First-principles data

## the reaction Si2H6* + Cl* → SiH3SiH2* + HCl* on Si-terminated TiSi(210) (axes b < c < a)
harmonic transition-state theory on r2SCAN+rVV10//rev-vdW-DF2 results
remark: the same calculation in rev-vdW-DF2 missed its lab check on barriers; an adsorbate has partly split; only an estimate, as no saddle converged
log10(k$_{f}$/s⁻¹) at 200 °C, per site at unit coverages: 0.5
log10(k$_{f}$/s⁻¹) at 300 °C, per site at unit coverages: 2.6
log10(k$_{f}$/s⁻¹) at 400 °C, per site at unit coverages: 4.1

## amorphous indium gallium zinc oxide with an atomic ratio of In:Ga:Zn = 2:1:3, Zn atom (bonded to 4 O; 2.61 Å from the defect) at interstitial H (charge +1; as a hydroxyl; nearest metals Ga at 2.4 Å, In at 2.5 Å, Zn at 2.6 Å, Zn at 2.7 Å and In at 3.2 Å)
LAK on r2SCAN geometries results
remark: such values missed their lab check; a learned potential made the glass; includes a lasting rearrangement of the glass
zinc-67 quadrupolar coupling C_Q: -16.9 MHz

## tetragonal strontium titanate, substitutional Ir impurity at the Ti site (IrTi), charge 0, spin 1/2, about C1 symmetry, nucleus: O with 1 Ir at 1.96 Å, 1 Ti at 1.99 Å and 2 Sr at 2.67 Å, 1.96 Å from the atom with the most spin
PBEsol on HSE06 geometries results
remark: some of the distortion may be the host's own
isotropic ¹⁷O HFCC: -2.42 MHz
anisotropic ¹⁷O hyperfine coupling constant b (A∥ = a + 2b): -13.9 MHz
¹⁷O nuclear quadrupole coupling e²Qq/h: -4.73 MHz
net unpaired spin inside the atomic Voronoi polyhedron: 0.095 electrons

## substrate-free Hf$_{0.5}$Zr$_{0.5}$O$_{2}$ film 4 cation layers thick, cut parallel to the (001) plane of the tetragonal P42/nmc crystal, hkl for a, b, c = 3.6, 3.6, 5.2 Å, Hf and Zr on alternating planes, lateral lattice relaxed, per-area values on the as-cut area, no adsorbates
HSE06 on r2SCAN+rVV10 geometries results
remark: not checked against measurements; the film left that phase as it relaxed, and what it became depends on the search; the k-mesh can miss a band edge
E$_{ea}$ averaged over the two sides: 3.12 eV

## silicon [Fd-3m], Cd substituting for Si at an undissociated 60° dislocation, Burgers vector 1/2⟨110⟩, line along ⟨110⟩, glide plane (111), core structure: glide set, with a 5/7 ring and its core atoms paired along the line, one defect per 15.4 Å of line
r2SCAN results
d$_{NN}$(Cd), bulk, q = -1: 2.48 Å
Löwdin partial charge of Cd in the bulk for the -1 charge state: 1.28 e
local magnetic moment of Cd in the bulk host, charge state -1 (Hirshfeld partitioning): 0.14 μ_B

## amorphous gallium-zinc oxide (1:5 Ga:Zn), O atom (bonded to 1 Ga and 3 Zn; 3.09 Å from the defect) at an O vacancy (charge 0; the missing O was bonded to 1 Ga and 3 Zn; nearest metals Ga at 1.5 Å, Zn at 1.6 Å, Zn at 2.7 Å, Zn at 2.8 Å and Zn at 3.1 Å)
LAK on r2SCAN geometries results
remark: such values missed their lab check; a learned potential made the glass
nuclear quadrupole coupling constant C_Q of ¹⁷O: -2.40 MHz

## hafnon (hafnium silicate), complex of a substitutional Al impurity at the Si site and a substitutional B impurity at the Si site (AlSi–BSi), charge -1, spin 1/2, about Cs symmetry, nucleus: O with 1 B at 1.45 Å and 2 Hf at 2.13 to 2.25 Å, 2.5 Å from the atom with the most spin, mean of 2 alike
HSE06 results
¹⁷O principal hyperfine coupling constant (smallest in magnitude): 3.96 MHz
¹⁷O HFC principal value A$_{ii}$ (second largest in magnitude): 4.20 MHz
¹⁷O A-tensor eigenvalue of largest magnitude: -19.5 MHz
A$_{iso}$^core(¹⁷O): 6.39 MHz

## reaction of aqueous OH⁻ and N(CH$_{3}$)$_{4}$⁺ with Si(SiH$_{3}$)$_{2}$(OH)-H that breaks its Si-H bond (a cluster representing silicon), with 3 extra water molecules treated explicitly, 1 mol L⁻¹ preassembled etchant, via an associative pathway
ωB97M-V/SMD//B3LYP-D4 results
remark: this method missed its lab check; rough, as its top isn't a saddle
gas-phase electronic contribution to the activation free energy at 25 °C: 102.0 kJ mol⁻¹
implicit solvation term in ΔG‡ (25 °C): -34.6 kJ mol⁻¹
vibrational zero-point term in the activation Gibbs energy at T = 25 °C: -12.7 kJ mol⁻¹
thermal enthalpy contribution to the Gibbs free energy of activation at 25 °C: -3.7 kJ mol⁻¹
−TΔS‡ at 25 °C: 8.6 kJ mol⁻¹

## F-terminated wurtzite ZnO(10-10) with 11.9 F/nm², reaction Zn* + 2 F* + 2 Hacnac(g) → Zn vacancy + Zn(acnac)2(g) + 2 HF(g) (acnac = 4-iminopent-2-en-2-olate) at a top Zn atom (originally bonded to 4 F and 1 O), simulation cell with a 1.34 nm² cross-section parallel to the surface
rev-vdW-DF2//r2SCAN+rVV10 results
remark: r2SCAN+rVV10 missed its lab check on which materials etch; the surface is metastable, as it has a lower form
net reaction energy per atom removed: 1.52 eV

## amorphous In-Zn oxide (In:Zn = 1:2), Zn atom (bonded to 4 O; 3.18 Å from the defect) at interstitial H (charge -1; as H on metal; nearest metals Zn at 1.6 Å, Zn at 1.7 Å, Zn at 3.2 Å, Zn at 3.2 Å and Zn at 3.2 Å)
HSE06 on r2SCAN geometries results
remark: such values missed their lab check; a learned potential made the glass; usually not the lowest form at this charge
zinc-67 quadrupolar coupling C_Q: -19.5 MHz

## monoclinic-phase HfO$_{2}$ (-111), bare prior to replacing O with 2 Cl (0.8 per square nanometre), recoil ejection of HfCl from the surface, outward-normal kick to the whole HfCl group incl. shared ligands, 5 Hf-O, 1 Hf-Cl and 1 Cl-Hf bonds to the surface, Hf 1.77 Å below the highest atom, 1.31 nm² cell, 0 K, one trajectory, 19.6 eV recoil, departing fragment = kicked atoms plus ligands that stayed on them, minus any that broke away
r2SCAN molecular dynamics results
remark: may be off, as the trajectory didn't conserve energy well
decelerating force on the departing fragment at 13.9 fs: 5.79 eV/Å
decelerating force on the departing fragment at 25.55 fs: 6.95 eV/Å
decelerating force on the departing fragment at 41.04 fs: 6.54 eV/Å
decelerating force on the departing fragment at 57.25 fs: 6.42 eV/Å
decelerating force on the departing fragment at 77.99 fs: 7.05 eV/Å
decelerating force on the departing fragment at 108.08 fs: -7.42 eV/Å

## the aqueous cleavage of the Zn-O bond of Zn(OH)(H2O)2-OSn(OH)3 (a cluster model of an oxide of In, Ga, Zn or Sn, such as IGZO or ITO) by HCl, 3 further explicit waters, etchant at 1 mol/L, its parts already together, a path on which the metal first binds the new group
ωB97M-V/SMD//B3LYP-D4 results
remark: this method missed its lab check; the metal has fewer neighbors than in many solids, so may react far more easily than its film; the metal may hold too few waters; ωB97M-V's barriers on metals are below measured ones; forms with a further bridge, which can be much lower, were left out
gas-phase electronic contribution to the activation free energy at 25 °C: 6.5 kJ mol⁻¹
implicit solvation term in ΔG‡ (25 °C): 21.6 kJ mol⁻¹
vibrational zero-point term in the activation Gibbs energy at T = 25 °C: 0.2 kJ mol⁻¹
thermal enthalpy contribution to the Gibbs free energy of activation at 25 °C: -2.1 kJ mol⁻¹
−TΔS‡ at 25 °C: 3.9 kJ mol⁻¹

## gaseous Sn(CF3), name: (trifluoromethyl)tin
binary-encounter-Bethe (BEB) theory on Hartree-Fock orbitals with an ωB97M-V threshold results
remark: this method missed its lab check
maximum total electron-impact ionization cross section: 8.02 Å²

## the reaction Ru(EtCp)2(g) + AlH(CH3)2(g) → RuAl(s) + 14/3 CH3CCH(g) + 5/12 C2H4(g) + 7/6 CH4(g)
RPBE//rev-vdW-DF2 results
remark: this method missed its lab check, putting depositions too far uphill
electronic reaction energy ΔE$_{r}$: 5.12 eV
Δ$_{r}$G at 200 °C, p$_{i}$ = 1 bar for every gas: 1.37 eV
Δ$_{r}$G at 300 °C, p$_{i}$ = 1 bar for every gas: 0.65 eV
Δ$_{r}$G at 400 °C, p$_{i}$ = 1 bar for every gas: -0.06 eV

## In vacancy close to the interface between HfO$_{2}$ and the In-terminated InAs(001) surface, 3.5 Å into the InAs from interface 2, the lower cation-terminated (001) face of InAs against HfO2, at a site bonded to 4 As
TASK results
remark: one site in one model; not converged with the cell's size; the same calculation in HSE06 missed its lab check
effective U for charge state -1: 0.76 eV

## reaction Al(iPr-amd)Cl* → AlCl* + iPr-amd* on Al-terminated NiAl(100), iPr-amd: N,N'-diisopropylacetamidinate
optB88-vdW//rev-vdW-DF2 results
remark: this method puts whole depositions too far uphill
Δ$_{r}$E for separately adsorbed species: -0.25 eV